First-principles data

AlScBr4Cl2 (space group P-1) by MS2 (remark: doubtful: it includes the strain energy of another functional's geometry) -> ΔH_mix relative to ScAlCl6 (R-3) and ScAlBr6 (R-3) 9.322 meV per atom